Computed values

15R-SiC | DFT-r2SCAN (remark: signs depend on the cell's orientation) | Pockels coefficient (r51): 0.29 pm/V | Pockels coefficient (r33): -0.21 pm/V | Pockels coefficient (r22): -0.09 pm/V